Q: What does r2SCAN+rVV10 with HSE06 band edges give for P63/mmc Hf(10-11) on Fdd2 Sr3As4(110) (remark: this method failed a lab check: a barrier's change between two metals on one substrate)?
A: The electron barrier height is 0.139 eV and the hole barrier height is 0.991 eV.

Task: estimate the r2SCAN result for Ni2Pd13 [P-1].
Answer: elastic shear modulus 58 GPa and Young's modulus of elasticity 156 GPa

Task: estimate the r2SCAN+rVV10 result for Fm-3m Xe(111) on P21 HfZrO4(001) [ferroelectric hafnia (100)].
Answer: separation work 0.208 J/m2, shortest interfacial contact distance 3.55 Å and interfacial dipole energy -0.339 eV

Q: What does r2SCAN+rVV10 give for the interface between rhodium(111) and Zr-terminated orthorhombic perovskite-type strontium zirconate (101)?
A: The vertical distance across the interface is 2.12 Å.

Q: What does r2SCAN+rVV10 with HSE06 band edges give for FeNi3(111) on top of Sb2TeSe2(0001) (remark: this method failed a lab check: a barrier's change between two metals on one substrate)?
A: The hole barrier height is 0.749 eV.

Task: estimate the r2SCAN result for TaIr [Pmma].
Answer: formation energy per atom -0.64 eV/atom

Task: estimate the r2SCAN+rVV10 result for indium antimonide (100)/dicalcium germanide (100), lattice match 2.
Answer: separation work 1.67 J/m2, shortest interfacial contact distance 2.67 Å and interfacial dipole energy 1.85 eV

Q: What does r2SCAN give for VNi9Al2 [P4/mmm]?
A: The formation energy per atom is -0.38 eV/atom.